{"formula": "(001)-oriented orthorhombic Sr₂Pd₂Al surface", "sg": "Immm, No. 71", "xc": "DFT-PBE", "work function Φ [eV]": 2.10}
{"formula": "(101)-oriented tetragonal Y₂BiO₂ surface", "sg": "I4/mmm, No. 139", "xc": "DFT-r2SCAN", "work function Φ [eV]": 3.94}
{"formula": "(110)-oriented cubic NaPt₃O₄ surface", "sg": "Pm-3n, No. 223", "xc": "r2SCAN+rVV10", "work function Φ [eV]": 4.75}
{"formula": "(10-11)-oriented hexagonal V₂N surface", "xc": "DFT-r2SCAN", "work function Φ [eV]": 3.38}